Simulation summary

Q: What does DFT (LDA) give for manganese telluride (Cmc2_1)?
A: The calculated band gap is 1.24 eV.
Measurements on MnTe (NiAs type, P63/mmc) find a band gap of 1.27 eV.

Task: estimate the DFT (LDA) result for hexagonal perovskite barium nickelate.
Answer: calculated smallest valence-to-conduction band gap at the same k-point 1.135 eV

Task: estimate the DFT (LDA) result for Cd1 N2 Si1 (I-42d) (at 20 gigapascals).
Answer: lowest Γ-point phonon frequency excluding acoustic modes (imaginary reported as negative) 129.3 cm⁻¹, average electronic part of the relative permittivity 5.512, polarization-averaged long-wavelength refractive index 2.348 and ne − no -0.069

Task: estimate the DFT-r2SCAN result for Ge5 Si1 (P3m1).
Answer: calculated band gap 0.64 eV